Computed values

V4O9 in Pnma, no. 62 / r2SCAN+U / ΔE_f: -2.4 eV/atom
Cu2ZnIn2S5 in Cm / HSE06 / HSE06 lattice thermal conductivity in the a direction at room temperature from the phonon BTE: 7.80 W m-1 K-1 / phononic thermal conductivity κ_ph parallel to the crystallographic b axis at room temperature from the BTE at the HSE06 level: 8.27 W m-1 K-1 / κ_L along c at room temperature (HSE06, phonon BTE): 7.49 W m-1 K-1 / MFP below which phonons contribute 50% of κ_lat at room temperature (HSE06, BTE): 197.2 nm / directionally averaged lattice thermal conductivity κ_L of the isotopically pure crystal at room temperature from the HSE06 phonon BTE: 7.89 W m-1 K-1 / four-phonon scattering fraction for heat-carrying phonons at room temperature (BTE, HSE06): 17.9 %
BiPt2Sc5 in I4/mcm, no. 140, compare: mixture / BEEF-vdW against the same mixture relaxed again / reaction energy for formation from competing phases with the BEEF-vdW functional: 35 meV/atom
(210)-oriented NiNb4Si surface in P4/mcc, no. 124, ISPIN = 1 / r2SCAN / E_surf: 2.8 J/m2